First-principles data

[r²SCAN] Nb₃Ge₅ (space group No. 71): volume = 17 Å³ per atom